{"compound": "hydroxylated monoclinic ZrO2(-111), with 4.5 bridging OH per nm², carrying the product of O-H* + RuO4 → O-RuO3(OH)*", "system": "reaction RuO3(OH)* + H2 → (RuO3(OH)·H2)* (with its H-H bond parted), lateral cell area 1.33 nm², under 10 Pa of gas", "method": "transition-state theory on optB88-vdW//r2SCAN+rVV10", "remark": "not checked against measurements", "log10(r_net / s⁻¹) per site at 150 °C, competing reactions neglected": 1.3, "log10(r_net / s⁻¹) per site at 250 °C, competing reactions neglected": 1.6, "log10(r_net / s⁻¹) per site at 350 °C, competing reactions neglected": 1.8, "log10(r_net / s⁻¹) per site at 450 °C, competing reactions neglected": 1.9}
{"compound": "amorphous SiO2 with 4.1 OH per nm²", "system": "reaction O-[C4H12NSi]* + Mo(NtBu)2(NMe2)2 → O-Mo(NtBu)2(NMe2)* + [C4H12NSi]NMe2 (Mo(NtBu)2(NMe2)2 = bis(tert-butylimido)bis(dimethylamido)molybdenum) at a full inhibitor layer of bis(dimethylamino)dimethylsilane (bound by SiMe2(NMe2)2 + H* → SiC4H12N* + C2H7N; 2.1 per nm²), less one molecule per cell,, 1.45 nm² cell, gas at 10 Pa", "method": "transition-state theory on r2SCAN+rVV10", "remark": "not checked against measurements; one patch of a glass that a learned potential made; the reference layer relaxed to a lower form; the slab has a lower form; with estimated vibrations", "log10(r_net / s⁻¹) per site at 150 °C, competing reactions neglected": -17.7, "log10(r_net / s⁻¹) per site at 250 °C, competing reactions neglected": -15.8, "log10(r_net / s⁻¹) per site at 350 °C, competing reactions neglected": -14.6}
{"compound": "bare Cu(111)", "system": "reaction CH3S* + H2 → MeSH + H* at a full inhibitor layer of methanethiol (bound by MeSH → CH3S* + ½ H2; 6.1 per nm²), 1.48 nm² cell, gas at 10 Pa", "method": "transition-state theory on r2SCAN+rVV10", "remark": "this method missed its lab check on layers' densities and losses; a higher saddle may lie on the way", "log10(r_net / s⁻¹) per site at 150 °C, competing reactions neglected": -8.2, "log10(r_net / s⁻¹) per site at 250 °C, competing reactions neglected": -6.1, "log10(r_net / s⁻¹) per site at 350 °C, competing reactions neglected": -4.7, "log10(r_net / s⁻¹) per site at 450 °C, competing reactions neglected": -3.7}
{"compound": "clean tungsten (110) surface", "system": "reaction Hf(NMe2)4 → C8H23HfN4* + H* (by C-H scission; Hf(NMe2)4 = tetrakis(dimethylamido)hafnium) at a full inhibitor layer of trimethoxy(propyl)silane (bound by Si(nPr)(OMe)3 → SiC5H13O2* + CH2O* + ½ H2; 2.0 per nm²), less one molecule per cell,, lateral cell area 1.48 nm², under 10 Pa of gas", "method": "transition-state theory on rev-vdW-DF2//r2SCAN+rVV10", "remark": "not checked against measurements; the reference layer relaxed to a lower form; with estimated vibrations", "log10(r_net / s⁻¹) per site at 150 °C, competing reactions neglected": 4.1, "log10(r_net / s⁻¹) per site at 250 °C, competing reactions neglected": 4.1, "log10(r_net / s⁻¹) per site at 350 °C, competing reactions neglected": 3.5}
{"compound": "amorphous Si3N4 with 4.3 NH2 and 4.3 NH per nm²", "system": "reaction [C5H7O2]* + HfCp2Me2 → Me* + [C5H7O2]Hf(C5H5)2Me (HfCp2Me2 = bis(cyclopentadienyl)dimethylhafnium) at a full inhibitor layer of acetylacetone (enol) (bound by Hacac + NH2* → C5H7O2* + NH3; 3.4 per nm²), less one molecule per cell,, 1.16 nm² cell, gas at 10 Pa", "method": "transition-state theory on rev-vdW-DF2//r2SCAN+rVV10", "remark": "not checked against measurements; from a constrained structure, not a true saddle; its edge-sharing tetrahedra may be unusually reactive; one patch of a glass that a learned potential made; the final products' energy is unknown; the slab has a lower form; with estimated vibrations", "log10(r_net / s⁻¹) per site at 150 °C, competing reactions neglected": -47.3, "log10(r_net / s⁻¹) per site at 250 °C, competing reactions neglected": -38.8, "log10(r_net / s⁻¹) per site at 350 °C, competing reactions neglected": -33.1}
{"compound": "bare TiN(100)", "system": "reaction [C2H6N]* + RuCp2 → C5H5* + [C2H6N]Ru(C5H5) (RuCp2 = bis(cyclopentadienyl)ruthenium) at a full inhibitor layer of bis(dimethylamino)dimethylsilane (bound by SiMe2(NMe2)2 → SiC4H12N* + C2H6N*; 1.1 per nm²), 1.78 nm² cell, gas at 10 Pa", "method": "transition-state theory on optB88-vdW//r2SCAN+rVV10", "remark": "not checked against measurements; a structure isn't fully relaxed; an upper limit; assumes that the by-product leaves freely; from a constrained structure, not a true saddle; its electronic state is in doubt; the final products' energy is unknown; with estimated vibrations", "log10(r_net / s⁻¹) per site at 150 °C, competing reactions neglected": -33.4, "log10(r_net / s⁻¹) per site at 250 °C, competing reactions neglected": -27.0, "log10(r_net / s⁻¹) per site at 350 °C, competing reactions neglected": -22.6}
{"compound": "amorphous HfO2 surface with an OH density of 6.7 nm⁻²", "system": "reaction O-H* + Hf(MeCp)2Me(OMe) → O-Hf(MeCp)2(OMe)* + CH4 (Hf(MeCp)2Me(OMe) = methoxo(methyl)bis(methylcyclopentadienyl)hafnium) at a full inhibitor layer of butanethiol (bound by BuSH + OH* → C4H9S* + H2O; 3.3 per nm²), lateral cell area 1.19 nm², under 10 Pa of gas", "method": "transition-state theory on r2SCAN+rVV10", "remark": "not checked against measurements; a surface atom is drawn up, over an unknown barrier; an unconfirmed saddle; one patch of a glass that a learned potential made; the separated products may be too high; with estimated vibrations", "log10(r_net / s⁻¹) per site at 150 °C, competing reactions neglected": -24.6, "log10(r_net / s⁻¹) per site at 250 °C, competing reactions neglected": -20.9, "log10(r_net / s⁻¹) per site at 350 °C, competing reactions neglected": -18.3}
{"compound": "clean ruthenium (0001) surface", "system": "reaction [C4H7O2]* + HfCp(NMe2)3 → NMe2* + [C4H7O2]Hf(C5H5)(NMe2)2* (HfCp(NMe2)3 = (cyclopentadienyl)tris(dimethylamido)hafnium) at a full inhibitor layer of butanoic acid (bound by nPrCOOH → C4H7O2* + ½ H2; 6.3 per nm²), lateral cell area 1.57 nm², under 10 Pa of gas", "method": "transition-state theory on optB88-vdW//r2SCAN+rVV10", "remark": "not checked against measurements; a surface atom is drawn up, over an unknown barrier; from a constrained structure, not a true saddle; its electronic state is in doubt; the final products' energy is unknown; with estimated vibrations", "log10(r_net / s⁻¹) per site at 150 °C, competing reactions neglected": -140.1, "log10(r_net / s⁻¹) per site at 250 °C, competing reactions neglected": -114.7, "log10(r_net / s⁻¹) per site at 350 °C, competing reactions neglected": -97.4}
{"compound": "amorphous Al2O3 with 7.2 OH per nm²", "system": "reaction [C11H19O2]* + Mo(CO)6 → [C11H19O2]Mo(CO)5* + CO at a full inhibitor layer of 2,2,6,6-tetramethyl-3,5-heptanedione (enol) (bound by Hthd + OH* → C11H19O2* + H2O; 1.8 per nm²), less one molecule per cell,, 1.11 nm² cell, gas at 10 Pa", "method": "transition-state theory on r2SCAN+rVV10", "remark": "not checked against measurements; one patch of a glass that a learned potential made; the slab has a lower form; with estimated vibrations", "log10(r_net / s⁻¹) per site at 150 °C, competing reactions neglected": -15.5, "log10(r_net / s⁻¹) per site at 250 °C, competing reactions neglected": -12.7, "log10(r_net / s⁻¹) per site at 350 °C, competing reactions neglected": -10.8}
{"compound": "amorphous TiO2 surface with an OH density of 4.1 nm⁻²", "system": "reaction O-H* + Mo(NMe2)4 → O-Mo(NMe2)3* + HNMe2 (Mo(NMe2)4 = tetrakis(dimethylamido)molybdenum), lateral cell area 1.46 nm², under 10 Pa of gas", "method": "transition-state theory on optB88-vdW//r2SCAN+rVV10", "remark": "r2SCAN+rVV10 missed its lab check on sticking probabilities; a lower path may exist; an electron probably moves on adsorption; one patch of a glass that a learned potential made", "log10(r_net / s⁻¹) per site at 150 °C, competing reactions neglected": 4.2, "log10(r_net / s⁻¹) per site at 250 °C, competing reactions neglected": 4.1, "log10(r_net / s⁻¹) per site at 350 °C, competing reactions neglected": 4.1, "log10(r_net / s⁻¹) per site at 450 °C, competing reactions neglected": 4.1}
{"compound": "2×1-reconstructed Ge(100) with both atoms of each dimer terminated by one H apiece", "system": "reaction Ge-H* + SiMe3(NMe2) → Ge-SiMe3* + HNMe2 (SiMe3(NMe2) = (dimethylamino)trimethylsilane), lateral cell area 1.28 nm², under 10 Pa of gas", "method": "transition-state theory on optB88-vdW//r2SCAN+rVV10", "remark": "r2SCAN+rVV10 missed its lab check on sticking probabilities", "log10(r_net / s⁻¹) per site at 150 °C, competing reactions neglected": -6.4, "log10(r_net / s⁻¹) per site at 250 °C, competing reactions neglected": -5.5, "log10(r_net / s⁻¹) per site at 350 °C, competing reactions neglected": -4.9, "log10(r_net / s⁻¹) per site at 450 °C, competing reactions neglected": -4.5}
{"compound": "amorphous Ta2O5 surface with an OH density of 4.7 nm⁻²", "system": "reaction O-H* + Mo(NtBu)2(NMe2)2 → O-Mo(NtBu)2(NMe2)* + HNMe2 (Mo(NtBu)2(NMe2)2 = bis(tert-butylimido)bis(dimethylamido)molybdenum), lateral cell area 1.27 nm², under 10 Pa of gas", "method": "transition-state theory on r2SCAN+rVV10", "remark": "this method missed its lab check on sticking probabilities; a lower, reacted state exists; an upper limit; crowded by its periodic images; no saddle was found; one patch of a glass that a learned potential made; the slab has a lower form", "log10(r_net / s⁻¹) per site at 150 °C, competing reactions neglected": 4.2, "log10(r_net / s⁻¹) per site at 250 °C, competing reactions neglected": 4.1, "log10(r_net / s⁻¹) per site at 350 °C, competing reactions neglected": 4.1, "log10(r_net / s⁻¹) per site at 450 °C, competing reactions neglected": 4.0}
{"compound": "clean molybdenum (110) surface", "system": "reaction HfCl4 → HfCl3* + Cl* at a full inhibitor layer of acetylacetone (enol) (bound by Hacac → C5H7O2* + ½ H2; 3.3 per nm²), less one molecule per cell,, lateral cell area 1.54 nm², under 10 Pa of gas", "method": "transition-state theory on optB88-vdW//r2SCAN+rVV10", "remark": "not checked against measurements; the product can fall back, so it assumes a further step that takes 1 s; with estimated vibrations", "log10(r_net / s⁻¹) per site at 150 °C, competing reactions neglected": -0.2, "log10(r_net / s⁻¹) per site at 250 °C, competing reactions neglected": -0.6, "log10(r_net / s⁻¹) per site at 350 °C, competing reactions neglected": -2.5}